1. amorphous InGaZnO4 with a low mass density of 5.53 g cm⁻³, Zn atom (bonded to 5 O; to 4 O without the defect; 2.62 Å from the defect) at interstitial H (charge +1; as a hydroxyl; nearest metals Ga at 2.4 Å, Ga at 2.6 Å, Zn at 2.6 Å, Zn at 2.9 Å and Ga at 3.0 Å): r2SCAN (remark: such values missed their lab check; a learned potential made the glass) quadrupole coupling C_Q of ⁶⁷Zn -27.5 MHz, field-gradient asymmetry η 0.41